Computed values

1. encounter complex for gas-phase conversion of HfHF3 and BH3 into HfH2F2 and BH2F by ligand exchange, S = 0: ωB97X-D3(BJ) B-F bond distance (bond that forms during the reaction) 3.47 angstrom, Mayer bond order (MBO) of the B–F bond created during the reaction 0.00
2. amorphous In-Ga-Zn-O (In:Ga:Zn = 1:1:2), O atom (bonded to 1 In and 2 Ga; 2.29 Å from the defect) at an O vacancy holding one H (charge -1; as H on metal; the missing O was bonded to 1 In, 1 Ga and 2 Zn; nearest metals In at 1.6 Å, Ga at 1.6 Å, Zn at 2.5 Å, Ga at 2.9 Å and Zn at 2.9 Å): r2SCAN meta-GGA (remark: not checked against measurements; a learned potential made the glass; metals trap two of the electrons, and in HSE06 such forms are almost never as stable as charge +1; without the cell's charged background, about 0.2 eV higher per unit of positive charge; with the core hole its sign may differ) initial-state oxygen 1s core-electron binding energy minus its mean value in the film without defects -0.34 eV, O 1s binding energy shift without final-state effects, relative to the same atom in the absence of the defect -0.57 eV
3. polar Pca2₁ Hf0.5Zr0.5O2 containing K on 6.25% of cation sites together with compensating O-site vacancies on 4.69% of O sites, zero stress, one Hf15Zr15K2O61 special quasirandom structure (SQS): HSE06 on r2SCAN+rVV10 geometries (remark: not checked against measurements; a more distorted form of the stress-free polar phase is lower) calculated band gap (counting any defect levels) 5.05 eV
4. ordered Mg0.5Zn0.5Se [P-4m2], K substituting for Zn, ordered structure, atoms exchanged with the bulk elements: HSE06 hybrid DFT (remark: a lower state may be missing; not checked against measurements) E_form (E_F at midgap) 1.27 eV, lowest-formation-energy charge state at midgap -1 e, formation energy at the VBM for charge state +1 1.80 eV, formation energy at the VBM for charge state 0 2.25 eV, formation energy at the VBM for charge state -1 2.74 eV
5. SnO2 [P42/mnm], cleavage on the (110) plane, rutile-type structure, cut between atomic planes 0.75 Å apart, with O outermost on both sides: HSE06 on r2SCAN geometries (remark: not checked against measurements) ideal work of separation to form two surfaces relaxed with (1×1) periodicity 2.48 J/m^2
6. the reaction H2O* → OH* + H* on Mo(321) precovered with 3.0 (CH3)3CN per nm², 1.67 nm² cell: rev-vdW-DF2 (remark: this method missed its lab check on clean surfaces' barriers; the layer has a lower arrangement that the search missed; counts from the reactant's rearranged layer; the top may be too high, as its layer is in a higher form than the reactant's; the search may have missed a lower arrangement of the layer) reverse barrier referenced to the products adsorbed separately 2.11 eV
7. Al(N(CH3)2)2 on the Al/Ru-terminated RuAl(110) surface: r2SCAN+rVV10//rev-vdW-DF2 (remark: the same calculation in rev-vdW-DF2 missed its lab check; the slab's lower magnetic state isn't used) formation energy referenced to solid Al and gas-phase CH4, NH3 and H2 1.32 eV
8. C [Fd-3m], W on C's site, charge +2, W relaxed off the site, no free-carrier scattering: HSE06 (partly with r2SCAN force constants) + T-matrix and Boltzmann transport (remark: the same calculation in r2SCAN missed its lab check on dopants that give free carriers; rough, as it's largely extrapolated to long waves; from a small supercell, whose images affect the defect strongly) κ_lat(300 K) at a defect concentration of 1×10²¹ cm⁻³ 80.0 W/(m K)
9. Mo3Al [Pm-3n], Ru on Al's site: RPBE on r2SCAN geometries (remark: not checked against measurements) solution energy of Ru relative to bulk Ru and bulk Al 1.53 eV
10. the reaction HF* → F* + H* on Si-terminated PtSi(011) (axes b < a < c) precovered with 5.7 F per nm², 1.58 nm² cell: rev-vdW-DF2 (remark: this method missed its lab check on clean surfaces' barriers; the surface itself rearranges; the layer rearranges into a lower form than its reference; an adsorbed state may be short-lived; counts from the reactant's rearranged layer; the top may be too high, as its layer is in a higher form than the reactant's) reverse barrier referenced to the products adsorbed separately 1.56 eV
11. polar o-phase (Pca21) ZrO2 (010) film with 6 layers of metal ions and vacuum on both sides, polar axis c, 2×1 cell, bare, doped with 1 La for Zr and 1 interstitial H per 54 Å² cell, dopants in the middle layers: r2SCAN+rVV10 (remark: not checked against measurements; the doped film is only metastable) dopant formation energy with H2O and hexagonal La2O3 as sources and monoclinic ZrO2 as sink -0.524 eV per La, doping-induced change in vacuum-level offset (absolute value) 0.56 eV
12. amorphous indium zinc oxide with an atomic In:Zn ratio of 1:2, O atom (bonded to 4 Zn; 3.90 Å from the defect) at interstitial H (charge -1; as H on metal; nearest metals Zn at 1.7 Å, Zn at 1.7 Å, Zn at 2.6 Å, Zn at 2.7 Å and Zn at 2.9 Å): HSE06 on r2SCAN geometries (remark: such values missed their lab check; a learned potential made the glass; usually not the lowest form at this charge; includes a lasting rearrangement of the glass) C_Q(¹⁷O) 1.11 MHz
13. monoclinic ZrO2, point defect Au_Zr, charge -3, atom: Zr with 7 O at 1.97 to 2.39 Å and 1 Au at 2.84 Å, 2.8 Å from the defect: PBEsol ΔSCF on r2SCAN geometries (remark: such values missed their lab check, which had only other elements) ΔE_B(Zr 3d) relative to the perfect crystal -0.66 eV
14. HfSiO4 [I41/amd], N on O's site next to interstitial H, charge +2, atom: O with 1 N at 1.51 Å, 1 Si at 1.75 Å and 2 Hf at 2.42 to 2.43 Å, 1.5 Å from the defect: PBEsol ΔSCF on r2SCAN geometries (remark: such values missed their lab check) ΔE_B(O 1s) relative to the perfect crystal 3.27 eV
15. As vacancy near the HfO2/Ga-terminated GaAs(001) interface, GaAs side of interface 1 (upper cation-terminated (001) face, against HfO2), 1.8 Å deep, coordinated by 4 Ga: TASK (remark: one site in one model; one charge is only metastable; the same calculation in HSE06 missed its lab check) (+3/+1) charge transition level above the VBM of GaAs -0.19 eV, (+2/+1) charge transition level above the VBM of GaAs -0.46 eV
16. a regular As-As bond with added O near the interface of Al2O3 on As-terminated GaAs(001), 1.0 Å into the GaAs from interface 1, the upper As-terminated (001) face of GaAs against Al2O3: TASK (remark: one site in one model; the passivant doesn't stay bonded at the defect; the defect moves or rebonds away from this site; includes a wider rearrangement of the stack; the same calculation in HSE06 missed its lab check) (0/-2) charge transition level above the VBM of GaAs 0.63 eV
17. Si–N bond cleavage by aqueous OH⁻ in the silicon nitride cluster model SiF3-NHSiH3, +1 explicit H2O, [etchant] = 1 M, associative route: r2SCAN-D4/SMD//B3LYP-D4 (remark: this method missed its lab check; the change with temperature is unreliable; with so few waters the barrier may be far off; ωB97M-V's Si-N barriers are far below those from measured etch rates) base-10 logarithm of the per-bond Eyring rate in s⁻¹ at 80 °C and an etchant concentration of 1 mol L⁻¹ 3.8
18. amorphous Ga-Zn oxide (Ga:Zn = 1:5), O atom (bonded to 1 Ga and 2 Zn; 3.77 Å from the defect) at interstitial H (charge +1; as a hydroxyl; nearest metals Ga at 2.4 Å, Zn at 2.4 Å, Zn at 2.5 Å, Ga at 2.6 Å and Zn at 2.7 Å): r2SCAN meta-GGA (remark: not checked against measurements; a learned potential made the glass; without the cell's charged background, about 0.2 eV higher per unit of positive charge; with the core hole its sign may differ) initial-state oxygen 1s core-electron binding energy minus its mean value in the film without defects -0.12 eV, O 1s binding energy shift without final-state effects, relative to the same atom in the absence of the defect 0.11 eV
19. interstitial H near the interface of SiO2 on the polar faces of Al0.25Ga0.75N, 1.5 Å into the amorphous SiO2 from interface 1, the metal face, (0001), of Al0.25Ga0.75N against SiO2, bonded to 1 N at charge +1, bonded to 1 Al at charge -1, Fermi level at the VBM of Al0.25Ga0.75N, against H2 molecules: HISS (remark: one site in one model; its depth differs with its charge; not checked against measurements) ΔE_f, charge state +1 -2.49 eV
20. Zn replacing Hf near the interface of an amorphous HfO2 layer on amorphous InGa3Zn2O8, 2.5 Å from interface 2 in a-HfO2, coordinated by 6 O: HSE06 hybrid DFT (remark: one site in one model; includes a wider rearrangement of the stack; involves a charge at which the stack's own anions bond to each other; not converged with the cell's size; this method missed its lab check) (0/-2) charge transition level above the VBM of amorphous HfO2 1.68 eV, E_CBM(a-HfO2) − ε(0/-2) 3.88 eV
21. polar Pca2₁ ZrO2 containing Er on 6.25% of cation sites together with compensating O-site vacancies on 1.56% of O sites, -2% biaxial strain relative to the polar phase's (001) plane, lowest-energy orientation for this phase, one Zr30Er2O63 SQS cell: r2SCAN+rVV10 mean net Bader charge of Er 2.20 e, mean net Bader charge of Zr 2.68 e, mean net Bader charge of O -1.35 e
22. monoclinic HfO2 [P21/c], Ta on Hf's site next to interstitial H, charge +1, spin 1/2, about C1 symmetry, nucleus: H with 1 O at 0.98 Å and 1 Ta at 2.35 Å, part of the defect, 2.35 Å from the atom with the most spin: HSE06 hybrid DFT (remark: this charge is never the stable one) ¹H A-tensor principal component of least magnitude 14.8 MHz, ¹H principal hyperfine coupling constant (intermediate in magnitude) 15.7 MHz, ¹H HFC A_zz (principal value of largest magnitude) 29.9 MHz
23. YMg2Cu9 [P63/mmc], r2SCAN-relaxed structure: PBEsol + Boltzmann transport with a constant mean free path (remark: the same calculation in r2SCAN missed its lab check; so anisotropic that a polycrystal's value can lie far from the mean) apparent Hall density at T = 295 K based on the magnitude of the average R_H 7.43 ×10²² cm⁻³, μ_H(295 K) per nm of mean free path 0.634 cm2/V·s
24. the gas-phase silylation MoH2(EtCp)2 + SiH4 → MoH(EtCp)2(SiH3) + H2: ωB97M-V//ωB97X-D3(BJ) (remark: not checked against measurements) ΔH of reaction at 298 K -31.2 kJ/mol, ΔG_r at 1 bar and 100 °C -17.2 kJ/mol, ΔG_r at 1 bar and 200 °C -13.9 kJ/mol, ΔG_r at 1 bar and 300 °C -11.0 kJ/mol, ΔG_r at 1 bar and 400 °C -8.3 kJ/mol
25. GeTe [R3m], polar rhombohedral structure, shear on the (01-1-1) plane along [10-11], other stress components relaxed: RPBE (remark: past the peak, where the crystal may have given way) Cauchy shear stress at 5.2% shear strain 0.63 GPa
26. amorphous In-Ga-Zn-O (In:Ga:Zn = 2:1:2), O atom (bonded to 1 In, 1 Ga and 1 Zn; 3.84 Å from the defect) at an O vacancy with one H 3.5 Å away (charge -1; as H on metal; the missing O was bonded to 1 In, 1 Ga and 1 Zn; the metals nearest to the vacant site are Zn at 1.7 Å, In at 1.9 Å, In at 2.4 Å, Zn at 3.3 Å and In at 3.4 Å): r2SCAN meta-GGA (remark: not checked against measurements; a learned potential made the glass; it may ionize in a larger cell; metals trap two of the electrons, and in HSE06 such forms are almost never as stable as charge +1; without the cell's charged background, about 0.2 eV higher per unit of positive charge; with the core hole its sign may differ) initial-state oxygen 1s core-electron binding energy minus its mean value in the film without defects -0.30 eV, O 1s binding energy shift without final-state effects, relative to the same atom in the absence of the defect 0.01 eV
27. one adsorbed Sn atom on the bare (100) surface of ZrN: r2SCAN+rVV10 (remark: this method missed its lab check on metal adatoms; the program warned about an electronic state) adsorption energy relative to the free atom (negative = bound) -3.886 eV
28. Hf(N(CH3)2)4(NH3) adsorbed on Hf/N-terminated HfN(100): optB88-vdW//rev-vdW-DF2 (remark: the same calculation in rev-vdW-DF2 missed its lab check) formation energy referenced to solid Hf and gas-phase CH4, NH3 and H2 1.57 eV
29. gas-phase oxidative addition of SiH2Cl2 to Mo(C6H6)(CO)2 to form MoH(SiHCl2)(C6H6)(CO)2: ωB97X-D3(BJ) (remark: the bond is only partly broken in the product) entropy of reaction at 298 K and 1 bar -182.6 J/(mol K), zero-point vibrational energy contribution to the heat of reaction 6.1 kJ/mol
30. the aqueous oxidation of the Si-Si bond of SiF-Si at a corner of a ten-atom cage cut from silicon and capped with H, as on a (111) face (a cluster model of silicon) by HO2⁻, 3 further explicit waters, etchant at 1 mol/L, multistep oxidation: PBE0-D3(BJ)/SMD//B3LYP-D4 (remark: this method missed its lab check; the change with temperature is unreliable) base-10 logarithm of the per-bond Eyring rate in s⁻¹ at 80 °C and an etchant concentration of 1 mol L⁻¹ 5.6
31. rock salt AlN with Ga on 16.7% of the cation sites and Lu on 16.7% of the cation sites, stress-free, one quasi-random Al32Ga8Lu8N48 cell: r2SCAN+rVV10 (remark: not checked against measurements) lattice constant a 4.215 angstrom
32. (111) surface of TiN with a full NH overlayer where the next nitrogen layer would lie, surface N atom (bonded to H and Ti, and to N of the adsorbate; 1.1 Å above the adsorbate-free surface's top heavy atom) beside adsorbed atomic N, 1.08 nm⁻² coverage: r2SCAN ΔSCF on r2SCAN+rVV10 geometries (remark: its lab check passed, but had no case like this; an idealized termination; a bond of the surface opens) N 1s core-level binding energy relative to E_F (calibrated against one experimental peak) 397.71 eV, N 1s chemical shift referenced to the substrate's own N 1s line 0.49 eV, initial-state N 1s chemical shift referenced to the substrate signal -0.17 eV, core-hole screening contribution to the N 1s BE shift relative to the substrate signal 0.66 eV